Calculated properties

At the r2SCAN+U level, CoAgAsO4 in I-4 shows an enthalpy of formation of -1.2 eV per atom.